charge-compensated Mg-doped tetragonal ZrO₂ (P42/nmc) with Mg on 9.38% of cation sites and vacancies on 4.69% of O sites, σ = 0, single SQS configuration, Zr₂₉Mg₃O₆₁
functional: HSE06 hybrid DFT
remark: not checked against measurements; the tetragonal cell is distorted, and is tetragonal only on average
computed electronic band gap (counting any defect levels): 5.74 eV

gallium-doped wurtzite Al₀.₆₇Sc₀.₃₃N (8.33% of cation sites), (0001) layer biaxially strained by 0%, one Al₂₈Sc₁₆Ga₄N₄₈ quasirandom cell, no configurational averaging
functional: HSE06 on r2SCAN+rVV10 geometries
remark: this method missed its lab check
computed electronic band gap (counting any defect levels): 4.58 eV

charge-compensated Y-doped tetragonal HfO₂ (P42/nmc) with Y on 6.25% of cation sites and vacancies on 1.56% of O sites, σ = 0, single SQS configuration, Hf₃₀Y₂O₆₃
functional: HSE06 on r2SCAN+rVV10 geometries
remark: not checked against measurements
computed electronic band gap (counting any defect levels): 6.10 eV

polar orthorhombic (Pca21) ZrO2 with Sc on 6.25% of the cation sites and compensating vacancies on 1.56% of the O sites, (111) film at -1% biaxial strain, one quasi-random Zr30Sc2O63 cell
functional: HSE06 on r2SCAN+rVV10 geometries
remark: not checked against measurements
computed electronic band gap (counting any defect levels): 4.90 eV

charge-compensated Ni-doped tetragonal ZrO₂ (P42/nmc) with Ni on 9.38% of cation sites and vacancies on 4.69% of O sites, σ = 0, single SQS configuration, Zr₂₉Ni₃O₆₁
functional: HSE06 on r2SCAN+rVV10 geometries
remark: not checked against measurements
computed electronic band gap (counting any defect levels): 4.31 eV

monoclinic (P21/c) ZrO2 with Sr on 3.12% of the cation sites and compensating vacancies on 1.56% of the O sites, clamped to the polar phase's (001) plane at 0% biaxial strain, in its own lowest orientation, one quasi-random Zr31SrO63 cell
functional: HSE06 on r2SCAN+rVV10 geometries
remark: not checked against measurements
computed electronic band gap (counting any defect levels): 5.24 eV

tetragonal (P42/nmc) ZrO2 with Si on 6.25% of the cation sites, clamped to the polar phase's (111) plane at +3% biaxial strain, in its own lowest orientation, one quasi-random Zr30Si2O64 cell
functional: r2SCAN+rVV10
remark: not checked against measurements; the tetragonal cell is distorted, and is tetragonal only on average
computed electronic band gap (counting any defect levels): 4.43 eV

tetragonal (P42/nmc) HfO2 with Pb on 6.25% of the cation sites and compensating vacancies on 3.12% of the O sites, stress-free, one quasi-random Hf30Pb2O62 cell
functional: HSE06 on r2SCAN+rVV10 geometries
remark: not checked against measurements; the tetragonal cell is distorted, and is tetragonal only on average
computed electronic band gap (counting any defect levels): 4.73 eV